Simulation summary

## Al$_3$GaIn$_3$P$_7$ (space group R3m)
PBE0-1/3+SOC results
calculated band gap: 2.98 eV

## ZnCd$_3$Se$_4$ (space group R3m)
PBE0+SOC results
calculated band gap: 2.04 eV

## Ni$_2$PtMo (space group I4/mmm)
PET-OMat-S (machine-learned potential) results
remark: without LO-TO splitting
top optical phonon: 224 cm⁻¹

## PbPt$_4$ (space group I4/m)
PET-MAD-S 1.6 (machine-learned potential) results
shear modulus (Hill average): 28.74 GPa
Young's modulus (Hill average): 81.62 GPa
elastic constant C11: 205.5 GPa
elastic constant C12: 152.1 GPa
elastic constant C13: 153.5 GPa
elastic constant C33: 202.9 GPa